First-principles data

| Crystal | System | Method | Remark | Result |
|---|---|---|---|---|
| amorphous indium gallium zinc oxide with an atomic ratio of In:Ga:Zn = 2:1:3 | O atom (bonded to 2 In and 2 Zn at 1.92 to 2.28 Å), pristine, quenched model 5 | r²SCAN | such values missed their lab check; a learned potential made the glass | C_Q (e²qQ/h) of ¹⁷O 2.17 MHz; asymmetry parameter η of the electric field gradient tensor 0.69 |
| amorphous Ga-Zn oxide (Ga:Zn = 1:1) | O atom (bonded to 1 Ga and 2 Zn at 1.80 to 1.96 Å), defect-free, quenched sample 4 | HSE06 on r²SCAN geometries | such values missed their lab check; a learned potential made the glass | C_Q (e²qQ/h) of ¹⁷O 5.57 MHz |